Computed values

| compound | functional | remark | result |
|---|---|---|---|
| isolated Ni adatom at the A-type step (square microfacet) of Pt(111) | transition-state theory on PBEsol | the same calculation in r2SCAN+rVV10 missed its lab check on barriers | Γ_hop per path on the terrace at 25 °C 2.7e+08 s⁻¹; Γ_hop per path on the terrace at 100 °C 1.8e+09 s⁻¹; Γ_hop per path on the terrace at 250 °C 1.5e+10 s⁻¹; Γ_hop per path on the terrace at 400 °C 4.9e+10 s⁻¹ |
| isolated Ir adatom at the A-type step (square microfacet) of Ag(111) | transition-state theory on r²SCAN+rVV10 | this method missed its lab check on barriers; the adatom is metastable, as it's lower once it enters or rearranges the surface | Γ_hop per path on the terrace at 25 °C 4.3e+10 s⁻¹ |